First-principles data

Within DFT (r2SCAN), CaMgBi (100) [I4/mmm, No. 139] (4.5 Å thick layer) is found to have a CBM depth below vacuum of 3.2 eV.
Within rMS-RPBEl, Br_Cl in a sheet of Li2HfCl6 (lithium hexachlorohafnate) (site fraction 1/24) is found to have a CBM depth below vacuum of 3.6 eV.
Within HISS, a (100) thin film of BeZn2Te3 (approximately 8 Å thick, {110} in cubic notation, with selenium replacing the outermost tellurium) is found to have a CBM depth below vacuum of 3.2 eV.
The (010) surface of ScO2 (scandium dioxide) [C2/m, No. 12] (10.1 Å thick layer) was studied in DFT (LDA), where its CBM depth below vacuum equals 2.2 eV.
Within hybrid DFT (HSE06), the (11-20) surface of SrTa2O6 (strontium metatantalate) [P-31m, No. 162] (5.3 Å thick layer) is found to have a CBM depth below vacuum of 1.7 eV.
The (110) surface of Sr2V2O7 (distrontium divanadate) [C2/m, No. 12] (11.8 Å thick layer) was studied in DFT-PBEsol, where its CBM depth below vacuum equals 2.8 eV.
Within HSEsol, ordered Ga0.4Al0.6P (11-20) [R3m, No. 160] (3.9 Å thick layer) is found to have a CBM depth below vacuum of 3.6 eV.
Li2TlAsI6 (10-10) [R-3, No. 148] (8.3 Å thick layer) was studied in hybrid DFT (HSE06), where its CBM depth below vacuum equals 4.4 eV.